Simulation summary

compound	symmetry	case	functional	remark	ionization energy [eV]
low-temperature CrI<sub>3</sub>	-	freestanding sheet, 1 layer thick	MVS	-	6.40
K<sub>3</sub>F<sub>2</sub>Br (100) surface	Immm, no. 71	8.5 Å thick	r2SCAN meta-GGA	-	5.35
ZrP<sub>2</sub>O<sub>6</sub>F<sub>2</sub>	P-3m1, no. 164	freestanding sheet, N = 2 layers	DFT-LDA	-	8.21
ScSbSe<sub>2</sub>Te	Cm, no. 8	freestanding sheet, N = 2 layers	rVV10	doubtful	4.92